| crystal | symmetry | case | method | remark | isotropic component of the ¹⁷⁷Hf hyperfine tensor [MHz] | ¹⁷⁷Hf dipolar HFC A_dip (A∥ = A_iso + 2A_dip) [MHz] |
|---|---|---|---|---|---|---|
| monoclinic HfO2 | P21/c | Na on Hf's site, charge -2, spin 1/2, about C1 symmetry, nucleus: Hf with 7 O at 1.98 to 2.28 Å, 4.68 Å from the atom with the most spin | PBEsol on HSE06 geometries | this charge is never the stable one; the isotropic part lacks core polarization | 3.05 | 0.51 |